[optB88-vdW] GeBiSbTe4 in Cm: heat of formation = -0.2 eV/atom
[LDA] Y2Sc2InN5 in R3m (remark: doubtful: it includes the strain energy of another functional's geometry): heat of formation = -1.8 eV/atom
[PBEsol] Cu3AsS3 in R3c: heat of formation = -0.2 eV/atom; vs expt.: Cu3AsS3 (phase not stated): formation enthalpy = -163.9 kJ/mol (298 K, EMF)
[SevenNet-l3i5 (machine-learned potential)] AgHfS2 in R3m: heat of formation = -0.9 eV/atom
[PBE] Ta5C6 in P63/mcm (remark: doubtful: it includes the strain energy of another functional's geometry): heat of formation = -0.2 eV/atom
[r2SCAN] GaAlN2 in P3m1, ordering with P3m1 symmetry, 17% of pairs unlike (remark: doubtful: it includes the strain energy of another functional's geometry): heat of formation = -1.1 eV/atom
[PBE+D3(BJ)] TiReS3Se in P3m1: heat of formation = -0.8 eV/atom
[rSCAN] ZnPbPAs in P3m1 (remark: doubtful: it includes the strain energy of another functional's geometry): heat of formation = -0.1 eV/atom
[LDA] HfSnS4 in I212121 (remark: doubtful: it includes the strain energy of another functional's geometry): heat of formation = -0.9 eV/atom
[LDA] Si2CO6 in C2: heat of formation = -2.5 eV/atom
[PBE+D3(BJ)] Mg2SnSiO6 in R3: heat of formation = -2.5 eV/atom
[r2SCAN] LiLaAu4Ge4 in P4mm (remark: doubtful: it includes the strain energy of another functional's geometry): heat of formation = -0.4 eV/atom
[PBEsol] InS (indium monosulfide) in I4/mcm: heat of formation = -0.5 eV/atom; vs expt.: InS (Pnnm): formation enthalpy = -133.9 kJ/mol (298 K)
[r²SCAN+rVV10] Pb2SnTi3O9 in P-3m1: heat of formation = -2.5 eV/atom
[rVV10] Cd2SSe in Amm2: heat of formation = -0.4 eV/atom
[r2SCAN] Ta2Ru2CN3 in C2/m (remark: doubtful: it includes the strain energy of another functional's geometry): heat of formation = -0.2 eV/atom
[TPSS] InAl2Sb2As in P3m1: heat of formation = -0.2 eV/atom
[PET-OMAD-S (machine-learned potential)] Ga2PAs in R3m: heat of formation = -0.3 eV/atom
[revPBE] LaCuAsCl in R3m: heat of formation = -0.9 eV/atom
[PBEsol] In3Al3P5As in P3m1: heat of formation = -0.3 eV/atom
[PBE+U] K2Ni6O7 in P42/mnm: heat of formation = -1.2 eV/atom
[rSCAN] Ga2AlPSb2 in Imm2 (remark: doubtful: it includes the strain energy of another functional's geometry): heat of formation = -0.3 eV/atom
[SevenNet-0 (machine-learned potential)] MgTi2O4 in I4/mmm: heat of formation = -2.2 eV/atom
[r2SCAN] MgAg2Al in Fm-3m: heat of formation = -0.2 eV/atom
[PET-OMat-S (machine-learned potential)] AgGaAl in R-3m: heat of formation = 0.0 eV/atom
[PBEsol] TaSiC2 in P3m1, ordering with P3m1 symmetry, 38% of pairs unlike: heat of formation = 0.1 eV/atom
[vdW-DF-cx] Ni4AuAgSn4 in Pm (remark: doubtful: it includes the strain energy of another functional's geometry): heat of formation = -0.2 eV/atom
[RPBE] SnZrSe4 in I-4 (remark: doubtful: it includes the strain energy of another functional's geometry): heat of formation = -0.6 eV/atom
[PET-OMat-S (machine-learned potential)] AlN (aluminum nitride) in P63/mmc (remark: doubtful: it includes the strain energy of another functional's geometry): heat of formation = -0.9 eV/atom; vs expt.: AlN (P63mc): formation enthalpy = -76.47 kcal/mol (single crystal, 298.15 K, direct nitridation calorimetry)
[r²SCAN+D3(BJ)] YSc5In2N8 in R3m (remark: doubtful: it includes the strain energy of another functional's geometry): heat of formation = -1.6 eV/atom
[LAK] C3Si in P3m1: heat of formation = 0.4 eV/atom
[PBEsol] Ta3Nb2Ru5 in P4/mmm: heat of formation = -0.2 eV/atom